Within HSE06 hybrid DFT, Te substituting for S (next to 2 Sn and 1 Ti) in TiSn3S8 (R-3m) (1 in 16) is found to have a calculated widest DOS gap near the Fermi level EF of 0.805 eV and a calculated HOMO-LUMO gap of 0.805 eV. Within DFT (PBEsol), the (0 0 1) surface of rock salt InAs (Fm-3m) (film thickness 16.9 Å) (remark: doubtful) is found to have a surface energy γ of 0.46 J m-2. Measurements on InAs (F-43m) find a surface energy of 0.43 J/m² (single crystal, (110) face, indentation). the calcium cadmium iodide CaCdI₄ (P2/m) was studied in PBE+D3, where its electron effective mass equals 0.60 m₀. Within DFT (PBEsol), the neutral Al vacancy (VAl) (next to 8 Al, 1 Nb and 3 Ti) in TiNbAl₆ intermetallic (C2/m) (pure-element reservoirs, 24-atom supercell) is found to have a defect formation energy of 2.80 eV. Within DFT (PBEsol), the (1 0 0) surface of Lu₂Pd₂In intermetallic (P4/mbm) (film thickness 11.4 Å) is found to have a vacuum work function of 3.42 eV. Within DFT-LDA, a N atom occupying an O lattice site (NO) in a sheet of thallium oxide Tl₂O (1/12 substitution) is found to have a net spin magnetic moment per cell of 1 Bohr magnetons and a largest on-site spin moment of 0.497 Bohr magnetons. Within DFT (PBEsol), ordered TlAlPSb₀.₅As₀.₅ (Pm) is found to have a mean atomic volume of 26.2 Å³/atom. Within DFT (PBEsol), spinel Y₂ZnS₄ is found to have a bulk modulus K of 73 GPa. A neutral Cd-on-Sn antisite (site 1 of 2) in Cu2Cd3Sn3O8 (C2) (32-atom cell, from the pure elements) was studied in vdW-DF-cx (remark: doubtful: it includes the strain energy of another functional's geometry), where its defect formation energy equals 1.13 eV. A two-dimensional crystal of tetragonal LaOBiS₂ (1L nanosheet) was studied in HSE06@PBE, where its CBM depth below vacuum equals 4.13 eV. Within PET-OMat-S (machine-learned potential), V substituting for W in WMoN2 (P-3m1) (1 in 9) is found to have a substitution energy E_sub of -1.80 eV. F substituting for O (site 3 of 3) in beta-Ga2O3 (C2/m) (1 in 18) was studied in DFT (PBEsol), where its substitution energy E_sub equals 0.79 eV. TiTaAl₆ intermetallic (C2/m) was studied in DFT (PBEsol), where its lattice parameter along the a axis equals 9.374 angstrom, its b equals 3.820 angstrom, its lattice parameter c equals 7.646 angstrom, its mass density equals 5.191 g/cc, its mean NN distance equals 2.697 angstrom and its lattice angle β of the conventional cell equals 114.1 °. The (11-20) surface of YAlO3 (R-3c) (7.9 Å film) was studied in MACE-MPA-0 (machine-learned potential), where its surface energy γ equals 1.17 J m-2. Within DFT (PBEsol), Se substituting for Cl in Cs4F2ICl (P4/m) (1 in 4) is found to have a lattice parameter along the a axis of 8.421 angstrom, a lattice parameter c of 4.010 angstrom, an average distance from the impurity site to the 8 nearest atoms of 3.665 angstrom and a relative change in mean atomic volume of 1.754 %. A two-dimensional crystal of ZnSiS₃ (R3m) (thickness of 3 layers) was studied in PBE+D3(BJ) (remark: doubtful), where its vacuum work function equals 6.37 eV.